Calculated properties

Formula & System & Theory & Remark & Result \\
\hline
CH$_3$OH* → CH$_3$O* + H* on Ir(111) precovered with 7.8 CO/nm² & supercell area of 1.03 nm² & RPBE//rev-vdW-DF2 & not checked against measurements; the layer rearranges into a higher form than its reference, and a lower one may exist & reaction energy at infinite separation of the adsorbed species 0.33 eV \\
reaction HfCpCl2* → HfCl2* + (Cp)* on Si-terminated HfSi(210) (axes b < c < a) & - & optB88-vdW//rev-vdW-DF2 & this method puts whole depositions too far uphill & reaction energy at infinite separation of the adsorbed species 0.84 eV \\
clean AlN (10$\bar{1}$0) & reaction H2O(g) → OH* + H* (dissociative adsorption; OH goes to the Al atom and H to the N atom) at two top atoms that face each other across a trough (bare Al and bare N), 1.23 nm² supercell & HSE06-D3(BJ)//r²SCAN+rVV10 & not checked against measurements & energy change on going from the separated reactants to the product -2.79 eV \\
O$_2$* → 2 O* on hfac-precovered Rh(111) (1.3 hfac nm⁻²) & 1.57 nm² cell, hfac: hexafluoroacetylacetonate & RPBE//rev-vdW-DF2 & not checked against measurements & reaction energy at infinite separation of the adsorbed species -2.43 eV \\
decomposition CH$_3$NH$_2$* → CH$_3$* + NH$_2$* on θ-CuAl$_2$(101) with Al/Cu termination & - & optB88-vdW//rev-vdW-DF2 & not checked against measurements & reaction energy at infinite separation of the adsorbed species -0.72 eV \\
HfAl$_2$O$_5$ in non-crystalline form & reaction Al-O + H2 → Al-H + H-O of one molecule with one Al-O bond, for one 1.66 Å Al–O bond chosen for its low-energy transition state, attacked Al coordinated by 4 O, leaving O by 2 Al, Al–O–Al angle 139° & rev-vdW-DF2 on r²SCAN+rVV10 geometries & the same calculation in r2SCAN+rVV10 missed its lab check on reaction energies; a learned potential made the glass; other bonds change too; the search is unsure in glasses with a metal; the attacked bond doesn't fully break & ΔE$_r$ with respect to the isolated gas molecule and the empty glass host (exothermic if < 0) 1.07 eV \\
surface step W(C$_6$H$_6$)* + O* → W* + cyclo[CH(O)CHCHCHCHCH]* on W(110) & - & r²SCAN+rVV10//rev-vdW-DF2 & this method puts whole depositions too far uphill; an adsorbate's ring lies on the surface, and has nearly left its metal & reaction energy at infinite separation of the adsorbed species 1.90 eV \\
dissociation of adsorbed SiHI into adsorbed SiH and I on the Si/Ti-terminated Ti$_5$Si$_3$(0001) surface & - & RPBE//rev-vdW-DF2 & not checked against measurements; the program warned about an electronic state & reaction energy at infinite separation of the adsorbed species -0.88 eV \\
3C-SiC(001) (2×1), H-covered apart from the site & reaction PH2* → PH* + H* (decomposition of an adsorbed fragment; the group's H moves to a surface Si atom that is bonded to its site) at the two atoms of one dimer (Si-PH2 and bare Si), 1.52 nm² supercell & r²SCAN+rVV10 & not checked against measurements; the reference surface relaxed to a lower form & reaction energy ΔE -0.29 eV \\
CH$_3$CH$_2$CH$_2$* → CH$_3$CH$_2$CH* + H* over the clean Al-terminated D023-ZrAl$_3$(110) surface & - & rev-vdW-DF2 & not checked against measurements & reaction energy at infinite separation of the adsorbed species -0.14 eV \\
surface decomposition of SiFI3* to SiI3* + F* on the Si termination of Mo5Si3(110) & - & RPBE//rev-vdW-DF2 & not checked against measurements & reaction energy at infinite separation of the adsorbed species -0.54 eV \\
the reaction Ru(cyclo[C(C(CH3)2)CHCHC(CH3)CHCH])(chd)* → Ru(chd)* + cyclo[C(C(CH3)2)CHCHC(CH3)CHCH]* on Ru(10-11) & chd: 1,3-cyclohexadiene & r²SCAN+rVV10//rev-vdW-DF2 & this method puts whole depositions too far uphill; an adsorbate's ring lies on the surface, and has nearly left its metal & reaction energy at infinite separation of the adsorbed species -0.37 eV \\